Computed values

Task: estimate the r²SCAN result for PdLiH [P4/mmm].
Answer: CIELAB lightness L* 67, a* value -6, CIELAB b* (+ yellow, − blue) -10 and CIELAB chroma 12

Task: estimate the r²SCAN result for PdNb6Ta5 [Immm].
Answer: CIELAB lightness L* 83, a* value -1, CIELAB b* (+ yellow, − blue) 7 and CIELAB chroma 7

Q: What does r²SCAN give for V4ZnC3 [P63/mmc]?
A: The CIELAB lightness L* is 80, the a* value is -1, the CIELAB b* (+ yellow, − blue) is 8 and the CIELAB chroma is 8.

Q: What does r²SCAN give for RuSc [Imma]?
A: The CIELAB lightness L* is 78, the a* value is -1, the CIELAB b* (+ yellow, − blue) is 1 and the CIELAB chroma is 1.

Task: estimate the r²SCAN result for Nb3AlB8 [P6/mmm].
Answer: CIELAB lightness L* 79, a* value 1, CIELAB b* (+ yellow, − blue) 4 and CIELAB chroma 4

Task: estimate the r²SCAN result for Be2Co3Si [P-3m1].
Answer: CIELAB lightness L* 77, a* value -3, CIELAB b* (+ yellow, − blue) 8 and CIELAB chroma 8

Task: estimate the r²SCAN result for Tb5Ge3C [P63/mcm].
Answer: CIELAB lightness L* 73, a* value -7, CIELAB b* (+ yellow, − blue) 3 and CIELAB chroma 7

Task: estimate the r²SCAN result for Bi4Pd15Mg [P4/mmm].
Answer: CIELAB lightness L* 85, a* value 0.00, CIELAB b* (+ yellow, − blue) 1 and CIELAB chroma 1